Ge dangling bond with two Ge and one O back bonds near the Ge(001)/HfO2 interface, 0.3 Å into the Ge from interface 2, the lower (001) face of Ge against HfO2
functional: TASK
remark: one site in one model; the same calculation in HSE06 failed its lab check on Si and SiC
Et − Ev (0/-1), Ge: 0.05 eV

V_O defect in the interface region of GeO2 on Ge(001), 4.9 Å into the amorphous GeO2 from interface 2, at a site bonded to 2 Ge
functional: DFT-r2SCAN
remark: one site in one model; one charge is only metastable; the same calculation in HSE06 missed its lab check
Et − Ev (0/-1), Ge: 0.88 eV
Et − Ev (0/-2), Ge: 0.48 eV